DFT results

Within DFT (r2SCAN), the (1 0 1) face of PdGd2BaO5 in P4/mbm (top layer Gd, then 2 O) is found to have a bulk CBM minus lowest unoccupied surface-state energy of 1.39 eV and a direction-averaged surface stress (tensile positive) of 0.5 N/m. N on Sn's site in MgSnN2 in I-42d was studied in hybrid DFT (HSE06), where its ε(+/0) − Ev equals 2.01 eV and its Ec − ε(+/0) equals 0.16 eV. The (1 0 -1) face of Ga3Sr3N5 in P-1 (top layer Sr, then Ga, from the bulk band edges) was studied in DFT (r2SCAN), where its ionization energy equals 2.72 eV. Na vacancy in Na5Nd4Si4O16F in I-4 (site 2a at 0 0 0, in the growth that favours it most) was studied in r2SCAN with HSE06 band edges (remark: further charges may be stable), where its formation energy E_f of the defect with charge 0 for a Fermi level at the top of the valence band equals 1.73 eV and its formation energy E_f of the defect with charge -1 for a Fermi level at the top of the valence band equals 3.03 eV.